First-principles data

With HSE06-D3(BJ) on r²SCAN+rVV10 geometries, we obtain for one F atom on free-standing pristine monolayer 1H-MoS2 (remark: barely checked against measurements) a binding energy at the most stable site (relative to the free atom, positive if bound) of 1.13 eV and an adsorption energy referenced to ½ F2, at the deepest site of -0.37 eV.
With r2SCAN, we obtain for the W-C pair (W on Ru's site and interstitial C) in Ru [P63/mmc] (96-site supercell, 2.07 Å apart, sharing 4 host neighbours, C beside 5 Ru) (remark: not checked against measurements) a binding energy (positive for attraction) of 0.144 eV.
Calculations on the substitutional-interstitial V-O pair (V on the Cu site) in copper [Fm-3m, #225] (108 atoms in the defect-free supercell) with PBEsol on rescaled r²SCAN geometries (remark: not checked against measurements) yield a binding energy of the lowest-energy configuration found (positive = attractive) of 1.163 eV.
Calculations on the C-C pair (C off-centre on a vacant Ni site) in NiSi [Pnma] (MnP type structure, 96-site supercell, 3.23 Å apart, on lattice sites 3.34 Å apart, sharing 1 host neighbour, each C beside 4 Si and 1 Ni) with r2SCAN (remark: not checked against measurements; may include binding to the vacancy beside C; the interaction reaches far, so further shells and periodic images may matter) yield a binding energy (positive for attraction) of -0.024 eV.